Calculated properties

Calculations on Ag2LaGaS4 (space group I222) (temperature: 200) with Boltzmann equation in PET-MAD, on a structure that the potential relaxed and DFT didn't yield a share of the lattice thermal conductivity that is tunnelling between modes at 200 K by the Boltzmann equation in a learned potential of 21 %, a share of the heat-carrying phonons' scattering that is by four-phonon collisions at 200 K by the Boltzmann equation in a learned potential of 18 % and a free path beyond which half of the heat is carried at 200 K by the Boltzmann equation in a learned potential of 3.4 nm.